Calculated properties

formula & symmetry & case & functional & remark & (+5/+3) transition level above the valence band [eV] & (+5/+3) transition level below the conduction band [eV] \\
\hline
o-hafnium dioxide & Pca2_1, No. 29 & P_i defect & DFT-HSE06 & a lower state may be missing; an unsure finite-size correction; the host's gap may be too narrow; this method missed its lab check & 2.53 & 3.54 \\